Q: What does PBEsol give for intermetallic MgIn3 [I4/mmm]?
A: The heat of formation is -0.06 eV atom⁻¹.

Q: What does r2SCAN give for cobalt silicide (Co4Si) [I4/m] (uniaxial strain ∥ [001]: -1%)?
A: The mean atomic volume is 10.8 Å³/atom.

Task: estimate the rVV10 result for bismuth sulfide (Bi4S3) [R-3m].
Answer: mean atomic volume 29.5 Å³/atom

Task: estimate the HSE06 result for Pb3GeSi6 [R3m].
Answer: mean atomic volume 25.7 Å³/atom

Q: What does PET-OMat-S (machine-learned potential) give for mercury manganese selenide (HgMnSe2) [R3m] (remark: not the ground state; without LO-TO splitting)?
A: The maximum zone-center phonon frequency (no LO-TO splitting) is 210 cm-1.

Task: estimate the PBEsol result for wolframite-type nickel molybdate ((010) in-plane biaxial strain of +2%) (remark: not the ground state).
Answer: mean atomic volume 10.4 Å³/atom

Q: What does optB88-vdW give for intermetallic CaAg2Ga3 [P6/mmm]?
A: The theoretical bandgap energy is 0.00 eV.

Task: estimate the B1WC result for scandium silver selenide (Sc5AgSe8) [F-43m].
Answer: mean atomic volume 24.6 Å³/atom

Q: What does PET-OMat-S (machine-learned potential) give for gold tin bismuth antimonide (Au3Sn6BiSb2) [C2/m] (uniaxial strain ∥ [001]: -0.75%)?
A: The mean atomic volume is 26.8 Å³/atom.

Q: What does r2SCAN+SOC give for NbB3 [R-3m]?
A: The mean atomic volume is 9.9 Å³/atom.

Task: estimate the SevenNet-l3i5 (machine-learned potential) result for GaGeSb [P-3m1].
Answer: min. optical phonon freq. at Γ (imag. as negative) 41.43 cm-1

Task: estimate the r2SCAN result for Ca4AsSe2Cl [I4/mmm] (remark: without LO-TO splitting).
Answer: maximum zone-center phonon frequency (no LO-TO splitting) 222 cm-1